compound  case  method  minimum adsorbate–surface C–Mo distance [Å]  largest C-H bond length inside the adsorbate [Å]
CH3 on (CH3)3CN-precovered Mo(110) (2.9 (CH3)3CN/nm²)  lateral cell area: 1.75 nm²  rev-vdW-DF2  2.27  1.13